First-principles data

Formula	Space group	Case	Method	Intraband plasma frequency [eV]
Sr2Rh12Sn7	P-6	-	r2SCAN, from the optical spectrum	1.77
Zr2CuGeSi3	Cmcm	-	r2SCAN, from the optical spectrum	3.48
tetragonal Ti5VCo4	P4/mmm, #123	-	r2SCAN, from the optical spectrum	3.39
hexagonal LaMgCu2	P63/mmc, #194	-	r2SCAN, from the optical spectrum	4.33
orthorhombic Mg5Pd2In4	Pbam, #55	-	r2SCAN, from the optical spectrum	5.29
monoclinic Mn4FeGe	C2/m, #12	wavelength: 633, thickness: 10	r2SCAN, from the optical spectrum	2.38
hexagonal AlB2	P6/mmm, #191	wavelength: 215, thickness: 10	r2SCAN, from the optical spectrum	9.19
BaPdGa	P213	-	r2SCAN, from the optical spectrum	3.07
orthorhombic Zr6MnZn5	Immm, #71	-	r2SCAN, from the optical spectrum	2.36
trigonal In2Sb2Te5	P-3m1, #164	-	r2SCAN, from the optical spectrum	3.40
orthorhombic BaGe	Cmcm, #63	-	r2SCAN, from the optical spectrum	1.84
orthorhombic PtGe	-	-	r2SCAN, from the optical spectrum	4.55